Computed values

r²SCAN+rVV10 run on clean alpha-phase Al2O3(0001) substrate after SiI4 adsorption, coverage 0.73 per nm², intact (remark: at best metastable, as a reacted form is lower in r2SCAN+rVV10) finished: shortest interfacial I-Al bond, adsorbate I to substrate Al = 2.98 angstrom, largest I-Si bond length change upon adsorption = 0.016 angstrom